Computed values

r2SCAN meta-GGA run on intermetallic LiCu₂Sn (112̄0) surface in No. 194 finished: adsorption energy of H₂O calculated with the r²SCAN functional = -0.68 eV, adsorption energy of NH₃ calculated with the r²SCAN functional = -0.75 eV, adsorption energy of H₂O relative to that of NH₃ at the r²SCAN level = 0.065 eV
r2SCAN meta-GGA run on Al₂SbP in No. 115 finished: lowest antisite pair formation energy = 3.40 eV
r²SCANh run on cadmium diarsenide in No. 98, elements: metals finished: lowest antisite pair formation energy = 2.54 eV
HSE06+D3 run on calcium magnesium arsenide CaMg₂As₂ in No. 164 finished: calculated Eg^dir = 2.69 eV, calculated Eg^SOC = 1.75 eV, density ρ = 3.59 g/cc, energy relative to competing phases = -115 meV atom⁻¹; vs lab value: density = 3.4 g/cm³ (Al2CaSi2 type, X-ray density)
HSE06 hybrid DFT run on zinc-blende beryllium selenide finished: calculated Eg^dir = 5.43 eV, density ρ = 4.28 g/cc, energy relative to competing phases = -939 meV atom⁻¹; vs lab value: smallest direct gap = 5.5 eV (zincblende, direct gap at zone centre), density = 4.315 g/cm³ (sphalerite)
HSE06, as a correction to r²SCAN+rVV10 run on MgCdSn2P4 in I-4, (110) surface (remark: about 0.5 eV less on a face of like energy) finished: IP_HSE06 = 5.74 eV, hybrid-functional (HSE06) electron affinity at the most stable facet = 4.02 eV
r²SCAN+rVV10 run on cadmium zinc telluride Cd₂ZnTe₃ in No. 9, (221̄) facet finished: surface energy σ = 0.49 J/m^2
r2SCAN meta-GGA run on L12 scandium trialuminide (221) surface finished: work function Φ = 4.04 eV
r²SCAN+rVV10 run on TlAgO2 in R-3m, (11-20) surface finished: work function Φ = 5.30 eV
r2SCAN meta-GGA run on niobium vanadium carbide Nb₂VC₂ in No. 166, neutral C vacancy defect (Va(C)), carbon-rich environment finished: E_f = 0.99 eV
the study of adsorption in HSE06+D4 (starting from r²SCAN+rVV10's structures) run on cadmium zinc telluride CdZnTe₂ in No. 122, (110) facet finished: O* adsorption energy ΔE_ads (hybrid DFT, HSE06+D4) = 2.01 eV, S* adsorption energy ΔE_ads (hybrid DFT, HSE06+D4) = 0.53 eV, HSE06+D4 adsorption energy difference (O minus S) = 1.479 eV
HSE06 hybrid DFT run on La₂Si₃O₉ in No. 176 finished: calculated Eg^dir = 6.26 eV
r2SCAN meta-GGA run on Sr24Nb15O60(SeO4) in R3m (remark: the magnetic order is undecided) finished: largest atom-resolved magnetic moment = 0.22 Bohr magnetons, saturation magnetic polarisation Js = 0.01 T
r2SCAN meta-GGA run on BiScS3 in R3c finished: calculated Eg^dir = 1.92 eV
r²SCAN+rVV10 run on intermetallic TiTa₆Re₅ in No. 123 finished: compression modulus = 275 GPa
r2SCAN meta-GGA run on barium calcium silicide BaCaSi in No. 62 finished: hydrogenic donor binding energy = 5.4 meV, hydrogenic donor radius = 44.4 angstrom, total (electronic + ionic) dielectric constant ε0 for screening of a point charge = 29.9
HSE06 hybrid DFT run on RbCO2F in P21/m finished: calculated band gap Eg = 7.00 eV
r2SCAN meta-GGA run on intermetallic Ta₄Nb₅W₂ in No. 2, face: (1 1 -2) finished: γ_(112̄) for the most stable termination = 2.35 J/m^2, work function Φ of the (112̄) surface (lowest-energy termination) = 4.70 eV
r2SCAN meta-GGA run on potassium cobalt silicide KCo₂Si₂ in No. 139 finished: modulus of rigidity (G) = 36 GPa, E = 83 GPa
r²SCAN+rVV10 run on C₄S₆ (100) surface in No. 14 finished: ionization potential (IP) = 5.82 eV
r2SCAN meta-GGA run on GdSb₂O₄I in No. 14 finished: density ρ = 6.44 g/cc, energy relative to competing phases = -20 meV atom⁻¹, cohesive energy per atom = 4.77 eV atom⁻¹
r²SCAN+rVV10 run on Hg₇Cd₈MoSe₈S₈ in No. 1 finished: formation enthalpy = -0.43 eV atom⁻¹
r²SCAN+rVV10 run on intermetallic La₄CoCu₃ (101̄) surface in No. 6 finished: surface energy σ = 1.10 J/m^2
r2SCAN meta-GGA run on intermetallic Mg₃Zn₁₁ in No. 187 finished: density ρ = 5.99 g/cc, energy relative to competing phases = 97 meV atom⁻¹, cohesive energy per atom = 1.53 eV atom⁻¹, DOS at the Fermi level = 0.28 per eV per atom